r²SCAN with semicore states gives an In atom (bonded to 5 O at 2.09 to 2.17 Å) in amorphous InGaZnO4 cooled from the melt at 270 K/ps (pristine, quenched model 5) (remark: such values missed their lab check, which had only other elements; a learned potential made the glass) a C_Q (e²qQ/h) of ¹¹⁵In of 263 MHz.